Relaxed structures from a DFT study of a P vacancy near the interface of Al2O3 on In-terminated InP(001)

They can include metastable forms and reference structures, such as a clean host or a free molecule. Learned potentials proposed many of the starting structures, and made any amorphous part.

A periodic cell (Al116H4In112O196P95, net moment 1 μB), relaxed in HSE06:
523
Lattice="11.8136 11.8136 0 -11.8136 11.8136 0 0.3338 0.4991 31.6408" pbc="T T T"
In -5.384 5.701 0.027
In -5.395 17.526 -0.002
O -3.966 10.806 0.11
O 7.869 10.821 0.104
In 0.512 11.933 0.072
In -11.308 11.952 0.076
In -2.845 14.871 0.146
In -2.834 3.062 0.163
In 2.742 3.327 0.242
In -0.311 6.292 0.173
In 2.738 15.126 0.238
In -0.33 18.12 0.172
In -5.754 11.839 0.44
In 6.067 11.837 0.432
In -2.907 9.207 0.887
In 8.91 9.219 0.897
In -8.895 9.095 0.987
In 2.93 9.081 0.962
P 4.509 4.754 1.566
P 4.505 16.554 1.569
P -1.534 4.651 1.707
P -4.409 13.585 1.702
P 7.406 13.583 1.703
P -1.541 16.462 1.694
P 1.53 1.718 1.822
P 1.357 7.42 1.845
P -4.509 7.475 1.78
P 7.302 7.479 1.764
P 1.528 13.519 1.821
P 1.347 19.234 1.845
P -1.194 10.76 1.851
P 10.623 10.77 1.858
P -7.282 10.633 2.047
P 4.532 10.628 2.03
In -5.926 15.081 3.146
In 5.886 15.074 3.15
In -0.008 3.195 3.192
In 3.049 6.078 3.224
In -2.859 12.111 3.199
In 8.952 12.113 3.205
In -0.012 15.005 3.18
In -2.983 17.903 3.25
In 3.044 17.887 3.219
In -2.977 6.089 3.263
In 0.03 9.11 3.311
In 0.026 20.924 3.315
In -5.854 8.985 3.367
In 5.96 8.985 3.357
In -8.857 12.143 3.386
In 2.96 12.135 3.379
P -1.467 1.773 4.749
P -4.451 4.638 4.74
P 1.524 4.628 4.687
P -1.47 7.588 4.717
P -4.335 10.573 4.682
P 7.478 10.568 4.681
P -7.299 13.597 4.742
P -1.467 13.588 4.744
P 4.516 13.587 4.741
P 1.518 16.437 4.679
P -4.45 16.457 4.737
P -1.477 19.399 4.711
P -7.414 7.585 4.782
P 4.407 7.59 4.782
P -10.287 10.563 4.792
P 1.53 10.563 4.789
In 0.003 0.249 6.194
In -2.955 3.2 6.228
In 2.982 3.196 6.215
In -5.895 6.122 6.225
In 0.051 6.129 6.166
In 5.925 6.128 6.226
In -2.911 9.094 6.198
In 8.899 9.087 6.198
In -5.838 12.045 6.167
In 5.974 12.035 6.167
In 0.008 12.068 6.19
In -2.952 15.019 6.224
In 2.977 15.003 6.206
In 0.042 17.936 6.158
In -8.839 9.096 6.267
In 2.982 9.102 6.266
P 1.496 1.713 7.674
P -1.449 4.68 7.668
P 4.444 4.667 7.7
P -4.416 7.632 7.667
P 1.485 7.613 7.69
P 7.405 7.63 7.678
P -7.337 10.596 7.674
P -1.455 10.581 7.674
P 4.486 10.591 7.683
P 10.359 10.57 7.68
P -4.407 13.522 7.692
P 1.5 13.528 7.674
P 7.407 13.51 7.696
P -1.449 16.496 7.671
P 4.438 16.47 7.697
P 1.481 19.41 7.688
In 0.015 3.191 9.141
In -2.923 6.166 9.134
In -8.836 12.058 9.146
In 2.978 12.054 9.149
In 0.017 15.006 9.146
In 2.976 6.152 9.156
In -5.889 9.102 9.152
In 0.008 9.103 9.153
In 5.932 9.097 9.167
In 8.882 12.032 9.165
In -2.922 12.053 9.162
In -5.882 15.009 9.163
In 5.914 14.988 9.158
In 2.96 17.938 9.163
In -2.925 17.97 9.151
In -0.002 20.888 9.152
P 1.471 4.694 10.616
P -1.466 7.628 10.635
P 4.457 7.608 10.639
P -4.421 10.581 10.618
P 1.473 10.595 10.615
P -7.38 13.546 10.629
P -1.446 13.535 10.63
P 4.444 13.523 10.644
P 10.363 13.523 10.634
P -4.412 16.508 10.63
P 1.484 16.477 10.643
P 7.393 16.508 10.599
P 4.448 19.415 10.615
P 1.486 22.376 10.606
P 7.412 10.559 10.651
P -1.451 19.417 10.661
In 2.977 3.259 12.066
In 0.036 6.178 12.115
In -2.956 9.107 12.095
In 2.926 9.077 12.053
In 8.861 9.059 12.126
In 11.815 12.002 12.097
In -5.867 12.091 12.087
In 0.01 12.057 12.14
In 5.941 12.059 12.108
In -2.914 15.038 12.087
In 2.942 14.984 12.113
In 8.864 15.034 12.051
In 5.926 17.962 12.119
In 2.936 20.865 12.061
In 5.936 6.155 12.152
In 0.018 17.93 12.154
P 1.496 1.755 13.53
P 4.431 10.527 13.49
P -7.393 10.557 13.456
P -4.411 13.6 13.541
P -1.501 4.716 13.588
P 4.401 4.696 13.613
P -4.394 7.607 13.589
P 1.435 7.696 13.607
P 10.325 10.544 13.604
P -1.56 10.628 13.563
P 1.473 13.553 13.622
P 7.429 13.579 13.557
P -1.424 16.431 13.632
P 4.449 16.452 13.569
P 1.498 19.43 13.621
P 7.45 7.577 13.665
In -0.295 2.926 14.85
In -8.806 12.056 14.916
In -0.233 9.054 15.05
In 5.914 9.134 15.001
In -5.868 9.187 14.954
In 2.981 11.996 14.962
In 8.853 12.072 15.04
In -5.887 15.041 15.041
In 2.842 6.125 15.086
In -2.93 12.202 15.091
In 5.905 14.985 15.068
In 2.965 17.889 15.055
In -0.071 20.824 15.097
In -2.916 6.191 15.173
In -0.077 14.899 15.22
In -2.87 17.866 15.156
P 1.341 10.626 16.375
P -4.605 10.808 16.448
P -7.192 13.312 16.411
P 4.622 13.261 16.448
P 4.584 19.38 16.413
P 1.388 22.54 16.359
P 4.544 7.548 16.502
P 7.251 10.744 16.47
P -4.361 16.357 16.631
P 1.525 16.442 16.585
P 7.402 16.406 16.605
P -1.373 7.509 16.693
P -1.328 13.277 16.709
P 10.364 13.441 16.666
P -1.319 19.246 16.718
In 2.954 20.911 17.428
In -3.051 9.149 17.503
In 8.822 9.102 17.515
In 2.832 9.007 17.551
In -8.708 14.741 17.711
In 3.02 14.703 17.676
In -5.45 18.227 17.932
In -5.516 6.435 17.957
In -2.89 14.676 18.097
In 1.915 5.481 18.195
In -11.463 12.229 18.169
In 8.784 14.839 18.151
O 1.483 7.537 18.363
In 6.051 12.167 18.443
O 1.491 19.738 18.352
In -5.768 12.139 18.457
In 0.52 17.929 18.453
O -4.559 8.11 18.587
O 7.304 8.098 18.582
In 1.066 11.692 18.664
O 1.508 2.018 18.77
O 1.576 13.696 18.863
O 7.764 13.223 19.14
O 2.745 10.35 19.171
O -4.062 13.183 19.153
O -7.277 15.071 19.199
O 4.404 15.116 19.165
H -2.221 4.011 19.305
O -9.141 10.12 19.288
O 8.65 10.21 19.339
H -2.273 15.805 19.26
O -3.234 10.208 19.378
O 3.453 5.92 19.688
O 3.331 17.777 19.685
Al 1.32 20.78 19.74
Al 0.793 8.147 19.829
O -6.212 10.219 19.822
O 5.666 10.239 19.815
O -7.499 12.465 19.753
O 4.37 12.502 19.773
O 0.81 4.592 19.884
O -0.621 9.16 19.944
Al -4.713 9.273 19.916
Al 7.16 9.28 19.905
O 0.687 16.341 19.906
Al -7.103 16.563 20.042
Al 4.556 16.616 20.006
O -5.699 17.623 19.961
O 6.025 17.628 19.96
O -0.374 21.142 20.005
O 11.52 11.786 20.076
Al 1.139 2.887 20.25
Al -1.762 10.625 20.334
Al 10.107 10.633 20.322
Al -7.856 10.815 20.317
Al 4.022 10.847 20.305
O -0.192 11.594 20.281
Al 1.111 14.663 20.255
O -0.087 18.718 20.61
Al -7.413 13.991 20.772
Al 4.366 14.034 20.766
O -0.055 7.002 20.885
O 2.233 8.276 20.945
O -0.4 2.472 21.002
Al -3.857 13.194 20.955
Al 7.943 13.227 20.954
O -0.41 14.207 21.015
O 6.234 13.985 21.137
O 2.253 20.119 21.1
O 2.621 2.891 21.229
Al 3.114 6.791 21.167
O -5.562 13.952 21.162
Al 3.044 18.587 21.161
O -2.287 12.244 21.316
O 9.514 12.257 21.328
O 2.578 14.711 21.26
Al 0.449 5.443 21.374
O -4.708 8.218 21.396
O 7.175 8.215 21.37
Al 0.415 17.259 21.38
Al -5.661 6.689 21.534
Al 6.239 6.694 21.532
Al -0.848 20.119 21.489
Al -0.995 8.376 21.635
O -7.045 15.796 21.628
O 4.726 15.811 21.595
O -2.243 21.333 21.598
O -2.331 9.62 21.711
O -3.29 14.837 21.713
O 8.514 14.863 21.695
Al -0.449 12.555 21.846
Al 11.355 12.602 21.788
O 3.175 10.61 21.936
O -8.669 10.628 21.976
Al -1.578 3.24 22.123
O 2.13 5.609 22.1
O 4.569 6.89 22.109
O -4.515 11.917 22.146
O 7.293 11.953 22.143
Al -1.56 15.018 22.129
Al 6.667 15.472 22.132
O 2.068 17.427 22.142
Al -5.086 15.443 22.157
O 4.499 18.693 22.15
O -0.926 4.881 22.361
O -7.539 12.931 22.357
O 4.259 12.93 22.358
O -0.919 16.66 22.389
Al 2.115 9.235 22.491
O -10.591 12.713 22.538
Al 3.065 4.044 22.592
O 1.232 12.675 22.585
Al 3.03 15.862 22.609
O -4.889 17.224 22.555
O 6.887 17.239 22.551
O -1.961 19.169 22.619
Al 2.135 21.047 22.622
O -2.073 7.39 22.675
Al -3.466 8.582 22.732
O 0.303 9.096 22.656
Al -3.341 20.367 22.673
O 0.322 20.839 22.682
Al -5.862 12.845 22.826
Al 5.935 12.866 22.82
Al -2.882 11.465 23.009
Al 8.936 11.516 23.005
Al -8.984 12.108 22.997
Al 2.839 12.066 23.026
O 10.834 11.451 23.191
O -1.005 11.46 23.265
O -0.865 2.295 23.443
O -0.854 14.086 23.459
Al -1.616 5.998 23.629
O -5.335 14.456 23.599
O 6.476 14.472 23.576
Al -1.595 17.8 23.635
O 1.582 3.717 23.744
O 2.834 8.066 23.673
O 8.532 9.971 23.845
O 1.582 15.511 23.785
O 2.851 19.894 23.788
Al 1.001 2.027 23.949
O 4.12 4.733 23.882
O -3.356 9.972 23.917
O 4.109 16.542 23.88
Al 3.793 6.543 23.977
Al -0.032 10.241 23.997
Al 1.022 13.821 23.974
Al 3.769 18.351 23.982
O -4.22 19.512 24.013
Al -0.07 22.015 23.967
O -4.299 7.696 24.068
Al -4.623 5.991 24.25
O 1.803 10.33 24.178
O -3.02 12.897 24.155
O 8.8 12.917 24.158
O 1.761 22.13 24.226
Al -4.611 17.825 24.25
O -2.926 5.179 24.441
O -9.06 13.029 24.54
O -2.914 17.001 24.458
O -0.146 6.346 24.57
O -5.692 12.215 24.599
O 6.129 12.235 24.593
O 2.771 13.015 24.56
O -0.136 18.144 24.599
Al 1.144 5.1 24.848
O 5.293 6.856 24.837
Al -4.512 13.512 24.815
Al 7.298 13.541 24.799
Al 1.14 16.889 24.881
O 5.244 18.617 24.904
Al -1.563 13.43 25.103
Al 10.248 13.463 25.11
Al 2.385 8.935 25.159
Al 2.363 20.768 25.248
Al -3.699 8.941 25.335
Al 8.157 8.958 25.282
O 0.219 1.435 25.413
O 2.571 5.968 25.355
O -0.836 9.561 25.407
O 0.222 13.224 25.428
Al -6.798 16.327 25.381
Al 4.987 16.403 25.41
O -5.068 16.57 25.415
O 6.738 16.569 25.43
O 2.572 17.741 25.398
O -0.842 21.374 25.409
O -5.502 9.554 25.635
O 6.349 9.575 25.585
O -2.407 7.588 25.763
O -2.398 19.406 25.761
Al -3.343 4.131 25.912
Al -0.485 7.764 25.857
Al -3.337 15.932 25.906
Al -0.486 19.565 25.872
O -1.639 3.333 25.979
Al 5.397 8.169 26.034
O -1.646 15.119 25.985
Al -6.449 8.142 26.081
Al -5.768 11.236 26.081
Al 6.065 11.248 26.071
Al -8.161 13.198 26.064
Al 3.666 13.217 26.077
O -7.236 14.758 26.133
O 4.567 14.797 26.145
O 7.797 14.308 26.242
O 1.23 8.31 26.312
O 3.707 8.745 26.283
O -4.029 14.302 26.25
O 1.015 4.291 26.432
O 1.208 20.116 26.379
O 3.689 20.558 26.367
O -2.12 12.273 26.507
O 9.709 12.289 26.502
O 1.001 16.087 26.469
O -7.277 11.818 26.757
O 4.556 11.828 26.755
O -3.248 9.716 26.921
O 8.575 9.734 26.885
Al -1.573 10.516 26.887
Al 10.251 10.523 26.88
Al 0.719 0.981 27
O 4.471 5.315 26.979
Al 0.727 12.788 27.015
O 4.463 17.144 27.043
Al 2.594 5.095 27.123
Al -0.419 3.602 27.236
O -0.733 6.55 27.194
Al -2.5 6.648 27.247
O 6.554 7.453 27.226
O 0.219 11.174 27.241
Al 2.583 16.894 27.158
O -0.748 18.346 27.204
Al -2.512 18.458 27.238
O 0.227 22.992 27.24
O -5.276 7.45 27.272
O 2.367 13.249 27.321
O -9.455 13.255 27.308
Al -0.44 15.397 27.253
O -3.186 5.055 27.447
O -4.913 12.089 27.426
O 6.918 12.093 27.421
O -3.193 16.861 27.443
Al -3.42 13.104 27.606
Al 8.404 13.111 27.599
Al 2.58 8.102 27.684
Al 2.567 19.899 27.751
Al -7.036 15.46 27.886
Al 4.782 15.462 27.903
O -0.296 2.009 28.046
O 1.914 6.445 28.076
O -0.303 13.805 28.059
O 1.901 18.239 28.119
Al 5.537 6.328 28.234
Al 7.656 8.871 28.241
Al -4.16 8.851 28.28
Al 5.527 18.139 28.289
O 3.04 3.805 28.352
O -1.008 9.419 28.419
O 3.042 15.605 28.384
O -1.015 21.25 28.422
O 4.147 7.566 28.468
Al -6.457 12.19 28.545
Al 5.367 12.183 28.537
O 4.134 19.373 28.541
Al 0.269 6.15 28.552
O 6.089 9.679 28.619
O -6.962 13.902 28.638
O 4.862 13.896 28.637
O -5.684 16.443 28.619
O 6.138 16.44 28.649
Al 0.247 17.944 28.564
O -2.977 7.467 28.677
O -5.708 9.677 28.68
O -2.988 19.296 28.658
O -0.138 4.446 28.809
O 1.993 9.533 28.81
Al 0.395 10.368 28.769
O -3.28 14.498 28.761
O 8.549 14.505 28.755
O -0.166 16.242 28.83
Al 0.391 22.194 28.776
Al -8.779 13.747 28.939
Al -3.961 16.072 28.908
Al 7.864 16.076 28.918
O 1.979 21.348 28.851
Al 3.043 13.74 28.95
O -2.632 12.136 29.06
O 9.196 12.147 29.053
O 3.676 11.95 29.338
O -8.15 11.956 29.338
Al -1.174 13.033 29.429
Al 10.645 13.058 29.421
Al 5.154 8.549 29.536
Al -6.659 8.551 29.585
Al -1.798 8.398 29.682
O 8.472 9.555 29.747
Al -1.813 20.221 29.672
O -0.326 7.118 29.815
O -3.322 9.544 29.773
O -0.354 18.925 29.816
O 6.064 7.073 29.92
Al 3.011 10.498 29.941
O -0.039 11.707 29.902
O -0.033 23.544 29.9
O -5.741 7.075 29.96
Al -8.809 10.51 29.964
Al -3.81 11.2 29.99
Al 8.023 11.215 29.985
O -5.396 12.046 30.031
O 6.427 12.035 30.024
O 1.717 2.166 30.143
O 1.712 13.957 30.149
Al 0.553 3.508 30.176
Al 0.546 15.3 30.184
O -3.72 4.829 30.634
O -3.734 16.642 30.622
O -0.926 2.512 30.723
O -7.67 9.376 30.714
O 4.146 9.355 30.683
O -0.934 14.303 30.73
H 4.25 14.834 30.867
H -7.565 14.866 30.854
O 1.265 4.747 31.206
O 1.262 16.54 31.209
O -1.451 8.419 31.438
O -9.716 10.846 31.424
O 2.097 10.821 31.401
O -1.459 20.257 31.426
